We ran PET-OMat-S (machine-learned potential) on the Hf$_4$CuGa(101) surface (P4/mcc) (slab thickness = 8.1 Å) and found that its surface energy is 1.70 J/m².
We ran PBEsol on the AuSn$_3$Sb(100) surface (P2$_1$/c) (slab thickness = 9.6 Å) and found that its mean distance to the nearest neighbour is 2.849 Å, its distance between the film's outermost nuclei is 7.193 Å and its shortest distance between two atoms is 2.791 Å.
We ran mBEEF on W$_4$Mn$_3$Cr$_5$Ge$_2$Si$_2$ (Fmm2) (remark: doubtful: it includes the strain energy of another functional's geometry) and found that its energy of formation is 0.11 eV per atom.
When the Na$_3$BrI$_2$(110) surface (I4/mmm) (slab thickness = 9.4 Å) is calculated with BLYP, the ionization potential is 5.85 eV.
When ordered Mg$_{0.25}$Cd$_{0.25}$Zn$_{0.5}$O (I$\bar{4}$m2) is calculated with HSEsol, the theoretical smallest direct gap is 3.611 eV.
We ran Stillinger-Weber (force field) on Cd4HgS4Te (Cm) and found that its bulk modulus is 58 GPa.
We ran vdW-DF-cx on ordered Hg$_{0.125}$Zn$_{0.875}$S$_{0.875}$Te$_{0.125}$ (Pm) and found that its theoretical widest gap near the Fermi level is 0.466 eV and its theoretical gap between filled and empty levels is 0.466 eV.
We ran MACE-MPA-0 (machine-learned potential) on ScMnPb (P4/nmm) and found that its volume is 21.6 Å³ per atom.
We ran HSEsol on NiCu2Sn4 (C2/m) and found that its density of states within about 0.2 eV of the Fermi level is 0.269 states/eV per atom.
We ran PBEsol on a neutral Ir interstitial in Ca3Ir2Si4 (C2/m) (27-atom cell) and found that its density of states within about 0.4 eV of the Fermi level is 0.374 states/eV per atom.
When Ca$_3$Mg$_7$Zn$_2$ (R$\bar{3}$m) is calculated with LDA, the density of states within about 0.4 eV of the Fermi level is 0.607 states/eV per atom.
When Pt2NiAg (P4/mmm) is calculated with PBEsol, the elastic constant C12 is 134.1 GPa, the elastic constant C13 is 178.1 GPa, the elastic constant C33 is 258.1 GPa, the elastic constant C44 is 82.42 GPa, the largest spin moment on one atom is 0.775 μB and the Poisson's ratio (Hill average) is 0.353.